DFT results

With HSE06 hybrid DFT, we obtain for MgGaAlTe4 (I-4) a theoretical energy band gap of 2.16 eV.
With HSE06 hybrid DFT, we obtain for LiHC2O2 (P-1) a theoretical energy band gap of 4.52 eV.
With HSE06 hybrid DFT, we obtain for Zr2Ge (I4/mcm) a theoretical energy band gap of 0.00 eV.
With r2SCAN meta-GGA, we obtain for D024 DyAl3 (remark: 4f levels left out) a theoretical energy band gap of 0.00 eV.